{"formula": "amorphous In-Ga-Zn oxide (In:Ga:Zn = 1:4:1)", "case": "Ga atom (bonded to 5 O; 3.75 Å from the defect) at interstitial H (charge +1; as a hydroxyl; nearest metals Ga at 2.3 Å, Zn at 2.3 Å, Ga at 2.4 Å, Ga at 2.5 Å and In at 2.8 Å)", "xc": "LAK on r²SCAN geometries", "remark": "such values missed their lab check; a learned potential made the glass", "⁷¹Ga QCC (C_Q) [MHz]": 13.4}
{"formula": "amorphous ternary oxide containing indium and gallium in a mole ratio of 1 to 5", "case": "Ga atom (bonded to 4 O at 1.82 to 1.87 Å) (the higher in coupling of 2 such), defect-free, quenched sample 3", "xc": "r²SCAN with semicore states", "remark": "such values missed their lab check; a learned potential made the glass", "⁷¹Ga QCC (C_Q) [MHz]": 13.8}
{"formula": "amorphous In-Ga-Zn-O (In:Ga:Zn = 1:3:6)", "case": "Ga atom (bonded to 4 O at 1.85 to 1.91 Å), defect-free, quenched sample 5", "xc": "r²SCAN with semicore states", "remark": "such values missed their lab check; a learned potential made the glass", "⁷¹Ga QCC (C_Q) [MHz]": 15.2}
{"formula": "amorphous In-Ga oxide (In:Ga = 3:1)", "case": "Ga atom (bonded to 4 O; 3.68 Å from the defect) at an O vacancy holding two H (charge 0; as two H on metals; the missing O was bonded to 3 In and 1 Ga; nearest metals In at 2.1 Å, Ga at 2.2 Å, In at 2.3 Å, In at 2.4 Å and In at 3.3 Å)", "xc": "r2SCAN", "remark": "such values missed their lab check; a learned potential made the glass", "⁷¹Ga QCC (C_Q) [MHz]": -15.3, "η (EFG)": 0.57}
{"formula": "non-crystalline Ga₂O₃", "case": "Ga atom (bonded to 4 O; 3.27 Å from the defect) at an O vacancy (charge +2; the missing O was bonded to 3 Ga; nearest metals Ga at 1.6 Å, Ga at 2.5 Å, Ga at 2.7 Å, Ga at 3.2 Å and Ga at 3.3 Å)", "xc": "LAK on r²SCAN geometries", "remark": "such values missed their lab check; a learned potential made the glass", "⁷¹Ga QCC (C_Q) [MHz]": -14.2}
{"formula": "amorphous ternary oxide containing gallium and zinc in a mole ratio of 1 to 1", "case": "Ga atom (bonded to 4 O; 3.85 Å from the defect) at an O vacancy holding two H (charge +2; as one H on metal and a hydroxyl; the missing O was bonded to 2 Ga and 1 Zn; nearest metals Ga at 1.7 Å, Ga at 1.9 Å, Zn at 2.3 Å, Zn at 2.7 Å and Ga at 3.4 Å)", "xc": "HSE06 on r²SCAN geometries", "remark": "such values missed their lab check; a learned potential made the glass; the sign means little, as η is near 1", "⁷¹Ga QCC (C_Q) [MHz]": -23.3}
{"formula": "amorphous ternary oxide containing gallium and zinc in a mole ratio of 2 to 1", "case": "Ga atom (bonded to 4 O; 2.92 Å from the defect) at interstitial H (charge -1; as a hydroxyl; nearest metals Ga at 2.2 Å, Ga at 2.2 Å, Zn at 2.4 Å, Ga at 2.9 Å and Ga at 3.1 Å)", "xc": "HSE06 on r²SCAN geometries", "remark": "such values missed their lab check; a learned potential made the glass; metals trap two of the electrons", "⁷¹Ga QCC (C_Q) [MHz]": -16.6}
{"formula": "amorphous In-Ga-Zn oxide (In:Ga:Zn = 3:1:1)", "case": "Ga atom (bonded to 5 O at 1.86 to 2.05 Å), defect-free, quenched sample 5", "xc": "r²SCAN with semicore states", "remark": "such values missed their lab check; a learned potential made the glass", "⁷¹Ga QCC (C_Q) [MHz]": -6.7}